Calculated properties

formula; case; method; remark; result
amorphous indium gallium zinc oxide with an atomic ratio of In:Ga:Zn = 3:1:2; "O atom (bonded to 2 In and 1 Ga; 3.01 Å from the defect) at an O vacancy (charge +2; the missing O was bonded to 3 In; nearest metals In at 2.1 Å, In at 2.2 Å, In at 2.6 Å, In at 2.7 Å and Zn at 3.6 Å)"; DFT (r2SCAN); "such values missed their lab check; a learned potential made the glass; the sign means little, as η is near 1"; "C_Q (e²qQ/h) of ¹⁷O 5.63 MHz; electric field gradient asymmetry parameter 0.96"
amorphous indium gallium zinc oxide with an atomic ratio of In:Ga:Zn = 2:1:1; "O atom (bonded to 2 Ga and 1 Zn; 2.66 Å from the defect) at interstitial H (charge -1; as H on metal; nearest metals Ga at 1.7 Å, Ga at 1.7 Å, Ga at 2.8 Å, Ga at 3.1 Å and Zn at 3.3 Å)"; DFT (r2SCAN); "such values missed their lab check; a learned potential made the glass; usually not the lowest form at this charge; the sign means little, as η is near 1"; "C_Q (e²qQ/h) of ¹⁷O -4.73 MHz; electric field gradient asymmetry parameter 0.99"
amorphous indium gallium zinc oxide with an atomic ratio of In:Ga:Zn = 3:1:1; "O atom (bonded to 4 In; 2.98 Å from the defect) at an O vacancy (charge 0; the missing O was bonded to 3 In; nearest metals In at 1.9 Å, In at 1.9 Å, In at 2.0 Å, Ga at 3.5 Å and In at 3.8 Å)"; LAK on r2SCAN geometries; "such values missed their lab check; a learned potential made the glass"; C_Q (e²qQ/h) of ¹⁷O 0.87 MHz
amorphous In-Zn-O with In:Zn = 1:3; "O atom (bonded to 1 In and 2 Zn; 3.25 Å from the defect) at an O vacancy holding one H (charge +1; as H on metal; the missing O was bonded to 2 In and 2 Zn; nearest metals Zn at 1.8 Å, In at 2.2 Å, In at 2.4 Å, Zn at 2.6 Å and Zn at 3.0 Å)"; LAK on r2SCAN geometries; "such values missed their lab check; a learned potential made the glass"; C_Q (e²qQ/h) of ¹⁷O 3.21 MHz
amorphous In-Ga-O with In:Ga = 1:1; "O atom (bonded to 3 Ga; 2.81 Å from the defect) at interstitial H (charge -1; as a hydroxyl; nearest metals Ga at 2.5 Å, In at 2.7 Å, Ga at 2.8 Å, In at 3.1 Å and Ga at 3.3 Å)"; HSE06 on r2SCAN geometries; "such values missed their lab check; a learned potential made the glass; it may ionize in a larger cell; metals trap two of the electrons, and in HSE06 such forms are almost never as stable as charge +1; includes a lasting rearrangement of the glass"; C_Q (e²qQ/h) of ¹⁷O 6.69 MHz
amorphous indium gallium zinc oxide with an atomic ratio of In:Ga:Zn = 1:3:2; O atom (bonded to 3 Ga and 1 Zn at 1.92 to 2.16 Å), non-defective cell, melt-quench realization 5; LAK on r2SCAN geometries; "such values missed their lab check; a learned potential made the glass"; C_Q (e²qQ/h) of ¹⁷O 2.72 MHz
amorphous indium gallium zinc oxide with an atomic ratio of In:Ga:Zn = 1:4:1; "O atom (bonded to 2 Ga and 1 Zn; 2.83 Å from the defect) at an O vacancy holding one H (charge +1; as H on metal; the missing O was bonded to 1 In and 2 Ga; nearest metals Ga at 1.9 Å, In at 2.5 Å, Ga at 2.9 Å, Ga at 2.9 Å and Ga at 3.3 Å)"; LAK on r2SCAN geometries; "such values missed their lab check; a learned potential made the glass; the sign means little, as η is near 1"; C_Q (e²qQ/h) of ¹⁷O -4.59 MHz
amorphous indium gallium zinc oxide with an atomic ratio of In:Ga:Zn = 2:2:1; "O atom (bonded to 3 In; 2.58 Å from the defect) at interstitial H (charge -1; as H on metal; nearest metals Zn at 1.9 Å, In at 1.9 Å, In at 2.1 Å, In at 3.2 Å and In at 3.3 Å)"; DFT (r2SCAN); "such values missed their lab check; a learned potential made the glass; usually not the lowest form at this charge"; "C_Q (e²qQ/h) of ¹⁷O 2.76 MHz; electric field gradient asymmetry parameter 0.80"
amorphous indium gallium zinc oxide with an atomic ratio of In:Ga:Zn = 5:1:6; "O atom (bonded to 1 In and 3 Zn; 3.68 Å from the defect) at an O vacancy (charge +2; the missing O was bonded to 3 In; nearest metals In at 2.3 Å, In at 2.5 Å, In at 3.0 Å, In at 3.2 Å and In at 3.3 Å)"; DFT (r2SCAN); "such values missed their lab check; a learned potential made the glass; includes a lasting rearrangement of the glass"; "C_Q (e²qQ/h) of ¹⁷O -1.47 MHz; electric field gradient asymmetry parameter 0.46"
amorphous Ga-Zn-O with Ga:Zn = 5:1; "O atom (neighbours Ga at 1.82 Å (which has 4 O), Ga at 1.87 Å (4 O), Zn at 1.93 Å (4 O); 3.18 Å from the defect) at an O vacancy holding two H (charge 0; as two H on metals; the missing O was bonded to 3 Ga; nearest metals Ga at 1.6 Å, Ga at 2.0 Å, Ga at 2.1 Å, Ga at 3.5 Å and Ga at 3.5 Å)"; DFT (r2SCAN); "such values missed their lab check; a learned potential made the glass"; "C_Q (e²qQ/h) of ¹⁷O 5.92 MHz; electric field gradient asymmetry parameter 0.32"
amorphous indium gallium zinc oxide with an atomic ratio of In:Ga:Zn = 1:3:6; "O atom (bonded to 2 In and 1 Zn; to 1 In, 1 Ga and 2 Zn without the defect; 2.03 Å from the defect) at an O vacancy (charge +2; the missing O was bonded to 2 In, 1 Ga and 1 Zn; nearest metals In at 2.0 Å, Zn at 2.2 Å, Ga at 2.3 Å, In at 2.7 Å and Zn at 3.3 Å)"; DFT (r2SCAN); "such values missed their lab check; a learned potential made the glass; includes a lasting rearrangement of the glass"; "C_Q (e²qQ/h) of ¹⁷O 5.26 MHz; electric field gradient asymmetry parameter 0.64"
a-InGaZnO4; "O atom (bonded to 2 In, 1 Ga and 1 Zn; 3.26 Å from the defect) at an O vacancy (charge 0; the missing O was bonded to 3 In and 1 Ga; nearest metals In at 1.9 Å, In at 2.0 Å, In at 2.5 Å, Ga at 2.5 Å and Ga at 2.9 Å)"; DFT (r2SCAN); "such values missed their lab check; a learned potential made the glass"; "C_Q (e²qQ/h) of ¹⁷O -2.85 MHz; electric field gradient asymmetry parameter 0.70"
amorphous Ga-Zn-O with Ga:Zn = 1:2; O atom (bonded to 1 Ga and 3 Zn at 1.86 to 2.20 Å), non-defective cell, melt-quench realization 2; DFT (r2SCAN); "such values missed their lab check; a learned potential made the glass"; "C_Q (e²qQ/h) of ¹⁷O -2.53 MHz; electric field gradient asymmetry parameter 0.65"
amorphous In-Zn-O with In:Zn = 1:1; "O atom (bonded to 1 In and 4 Zn; 3.71 Å from the defect) at interstitial H (charge -1; as H on metal; nearest metals Zn at 1.7 Å, Zn at 1.8 Å, In at 2.8 Å, Zn at 2.9 Å and Zn at 3.1 Å)"; LAK on r2SCAN geometries; "such values missed their lab check; a learned potential made the glass; usually not the lowest form at this charge"; C_Q (e²qQ/h) of ¹⁷O 2.92 MHz
amorphous In2O3; O atom (bonded to 4 In at 2.08 to 2.26 Å), defect-free, quenched sample 1; HSE06 on r2SCAN geometries; "such values missed their lab check; a learned potential made the glass"; C_Q (e²qQ/h) of ¹⁷O 2.15 MHz
amorphous In-Ga-Zn oxide (In:Ga:Zn = 4:2:3); "O atom (bonded to 2 In and 1 Ga; 3.73 Å from the defect) at an O vacancy holding one H (charge -1; as H on metal; the missing O was bonded to 3 In; nearest metals In at 1.4 Å, In at 2.1 Å, In at 2.3 Å, Zn at 2.9 Å and Zn at 3.3 Å)"; LAK on r2SCAN geometries; "such values missed their lab check; a learned potential made the glass; it may ionize in a larger cell; metals trap two of the electrons, and in HSE06 such forms are almost never as stable as charge +1"; C_Q (e²qQ/h) of ¹⁷O 4.51 MHz